DFT results

With the study of adsorption in HSE06 (starting from r2SCAN's structures), we obtain for the chalcopyrite BeSnAs<sub>2</sub>(110) surface in I-42d, tetragonal an E<sub>ads</sub>(S) from HSE06 of -0.10 eV.
With the study of adsorption in HSE06 (starting from r2SCAN's structures), we obtain for the La2 Se4 Sr1(100) surface in I-42d, tetragonal an E<sub>ads</sub>(S) from HSE06 of 0.04 eV.
With the study of adsorption in HSE06 (starting from r2SCAN's structures), we obtain for the (112) surface of Nd2Cu3Ga5 in P-4m2 an E<sub>ads</sub>(S) from HSE06 of -1.715 eV.
Calculations on the Al1 Cu5(0001) surface in P-62m, hexagonal with the study of adsorption in HSE06 (starting from r2SCAN's structures) yield an E<sub>ads</sub>(S) from HSE06 of -1.159 eV.
Calculations on the Ag1 Cu4 Tb1(111) surface in F-43m, cubic with the study of adsorption in HSE06 (starting from r2SCAN's structures) yield an E<sub>ads</sub>(S) from HSE06 of -2.786 eV.
Calculations on the As2 Ba1 Pt1(010) surface in Cmcm, orthorhombic with the study of adsorption in HSE06 (starting from r2SCAN's structures) yield an E<sub>ads</sub>(S) from HSE06 of -0.079 eV.
Calculations on the B1 Ir1 Pd1(101) surface in Fdd2, orthorhombic with the study of adsorption in HSE06 (starting from r2SCAN's structures) (remark: on one of two sides that nearly tie) yield an E<sub>ads</sub>(S) from HSE06 of -1.76 eV.
With the study of adsorption in HSE06 (starting from r2SCAN's structures), we obtain for the (11-20) surface of Ca4Ag3In in R-3m an E<sub>ads</sub>(S) from HSE06 of -2.045 eV.